Calculated properties

- CsCl-type CoFe: PBEsol+DMFT highest long-lived on-site d-electron moment in the paramagnetic (PM) phase 2.318 μB, maximum short-time (τ = 0) d-shell moment 2.619 μB
- CsCrSe2 (R-3m, No. 166), (11-20) slab, slab thickness = 5.8 Å: PBEsol+DMFT highest long-lived on-site d-electron moment in the paramagnetic (PM) phase 3.376 μB, maximum short-time (τ = 0) d-shell moment 3.598 μB
- Mo4ReS5Se5 (P1, No. 1), chlorine-for-selenium substitution (site 4 of 5), sublattice concentration 1/10: PBEsol+DMFT highest long-lived on-site d-electron moment in the paramagnetic (PM) phase 0.421 μB, maximum short-time (τ = 0) d-shell moment 1.786 μB
- MnRuCoSn (F-43m, No. 216), neutral antisite ruthenium on the cobalt sublattice, 32-atom simulation cell: PBEsol+DMFT highest long-lived on-site d-electron moment in the paramagnetic (PM) phase 3.561 μB, maximum short-time (τ = 0) d-shell moment 3.722 μB